First-principles data

Ca6Ir5Al7 (P63/mcm) / r2SCAN meta-GGA / 450 nm reflectance: 48 % / 550 nm reflectance: 45 % / 633 nm reflectance: 49 % / 650 nm reflectance: 50 %